Calculated properties

According to r2SCAN + SOC, AgC3O5N5 in P21/c has a valence spin splitting of 0.00 meV, a valence spin splitting coefficient α of 0.00 eV Å, a conduction spin splitting of 0.00 meV and a conduction spin splitting coefficient α of 0.00 eV Å.
According to DFT-r2SCAN, CaScPd in P4/nmm has a colour CIELAB (L*) of 78, a colour CIELAB (a*) of 4, a colour CIELAB (b*) of 16 and a colour CIELAB (C*) of 16.
At the DFT-r2SCAN level, Pd2PtGa in P4/mmm shows a states at Fermi level with spin-orbit coupling of 0.80 per eV per atom.
According to r2SCAN+rVV10, BaZnCl4 in Pnna has a bulk over shear modulus of 2.64, a longitudinal sound speed of 3.45 km/s, a transverse sound speed of 1.73 km/s, a mean sound speed of 1.94 km/s, a Debye temperature of 191 K and a minimum lattice thermal conductivity of 0.42 W/(m K).